Crystal  System  Theory  Remark  Calculated change in the band gap on doping (between the host-like band edges) [eV]
BAs (F-43m) with a substitutional germanium concentration of 1.1×10²¹ cm⁻³ (3.12% of the arsenic sublattice)  periodic array of neutral dopants, at the undoped r2SCAN lattice, no spin-orbit coupling  TASK on r²SCAN geometries  the same calculation in HSE06 missed its lab check  -0.073